Computed values

SrAg₂SnS₄ (space group I222, orthorhombic) by r2SCAN meta-GGA → theoretical density 4.75 g/cc, energy relative to the most stable decomposition products -7 meV per atom, cohesive energy per atom 3.70 eV per atom
(011̄8)-oriented Ti₅Si₂C₃ surface (space group R3̄m, rhombohedral) by r2SCAN meta-GGA → γ_surf 2.34 J/m2